B3LYP-D4/C-PCM with no outer waters run on [BaBr(H2O)7]⁺ cation in water, distorted dodecahedral, singlet finished: Ba-Br distance = 3.528 angstrom, shortest barium–water bond length = 2.775 angstrom, maximum Ba–O distance to coordinated water = 2.835 angstrom